Simulation summary

reaction of the F⁻ anion with SiH2(GeH3)–GeH3 (model compound for SiGe) that cleaves the Si–Ge linkage in water, 6 additional explicit water molecules, 1 M etchant, associative mechanism by ωB97M-V/SMD//B3LYP-D4 (remark: this method missed its lab check; no saddle was found, so a constrained structure stands in for it) -> Gibbs energy at 25 °C of the second transition state, where the silicon–germanium bond breaks, referenced to infinitely separated reactants 66.4 kJ/mol, ΔG‡ for Si-O bond formation via TS3 measured from the separated reactants at 25 °C 67.0 kJ/mol